DFT results

* H_ad–Zr_W complex, free-standing 2H-phase WS2 single layer: r2SCAN+rVV10 lowest-energy charge state for a mid-gap Fermi level -1 e